First-principles data

When TcAl6 (#63) is calculated with DFT (LDA), the magnetic moment is 0.00 μB/atom.
When the (11-22) surface of PrTiSbO6 (P312) is calculated with DFT (r2SCAN), the E_surf is 1.08 J/m^2.
When MgZn4Se5 (#82) is calculated with DFT (r2SCAN), the magnetic moment is 0.00 μB/atom.
We ran DFT (r2SCAN) on Cs4OBr2 (#139) and found that its rigidity modulus is 5 GPa and its Young modulus is 13 GPa.
When SrPd4Al8 (#139) is calculated with r2SCAN+rVV10, the area fraction of {001} facets in the Wulff shape is 0.0 %.
We ran DFT (r2SCAN) on pyroxene-type BiGaO3 (remark: no self-trapped carrier was found) and found that its EST (electron) is 0.00 eV.
We ran HSEsol on La11Au12GaBi16 (#3) and found that its E_form is -0.87 eV atom⁻¹.
When FeCo8Ni23 (P4/mmm) is calculated with DFT (r2SCAN), the magnetic moment is 1.11 μB/atom.
When K2HoF5 (#62) is calculated with r2SCAN+rVV10, the rigidity modulus is 25 GPa and the Young modulus is 63 GPa.
We ran DFT (r2SCAN) on the (120) surface of Mo2BeB (Amm2) and found that its work function is 4.28 eV.
We ran hybrid DFT (HSE06) on Mg4Mo2O9 (#165) and found that its volume per atom is 10.4 Å³/atom.
We ran DFT (r2SCAN) on PbGeO3 (R-3) and found that its E_form is -1.65 eV atom⁻¹.
We ran hybrid DFT (HSE06) on Zn2P2S6 (#148) and found that its calculated bandgap energy is 3.23 eV. Measurements on Zn2P2S6 (C2/m) find an optical gap of 3.4 eV.
When Ba8Ca7La8Bi8SnO48 (#12) is calculated with r2SCANh, the magnetic moment is 0.00 μB/atom.
We ran DFT (r2SCAN) on YCu2Ge2 (#139) and found that its magnetic moment is 0.00 μB/atom.
We ran DFT (r2SCAN) on the Ti6GaSb (1 0 0) surface (#200) and found that its E_ads(F) from r2SCAN is -2.716 eV.